BaBiCoO4 (P21/c) was studied in r²SCAN+U, where its theoretical density equals 7.01 g/cm^3 and its ΔE vs. competing phases equals 18 meV/atom.

α-GaLiO2 was studied in r2SCAN, where its computed smallest valence-to-conduction band separation at the same k-point equals 5.08 eV. Measurements on GaLiO2 (Pna21) find a band gap of 5.2 eV.

Within r²SCAN with independent particles and HSE06's gap, at 589 nm, cubic double perovskite NbAlSr2O6 (gap: HSE06, wavelength: 589, thickness: 500) is found to have a refractive index n at 589 nm (below the direct band gap) of 2.09 and a birefringence Δn at 589 nm for a photon energy below the direct gap of 0.000.

Within r2SCAN, half-Heusler NiYSb is found to have a net magnetization of 0.00 Bohr magnetons per atom.